First-principles data

AgCrCs2I6 (No. 225) by r2SCAN + spin-orbit coupling => orbital contribution to the I magnetic moment with spins oriented along the c axis 0.010 μB, iodine orbital moment m_orb for S ∥ a 0.011 μB
BiCr2FeO8 (No. 12) by r2SCAN + spin-orbit coupling => Fe orbital magnetic moment (spin quantization axis along b) 0.019 μB, iron orbital moment m_orb for the [0.19 0 1] spin direction 0.018 μB, chromium orbital moment m_orb for the [0.19 0 1] spin direction -0.028 μB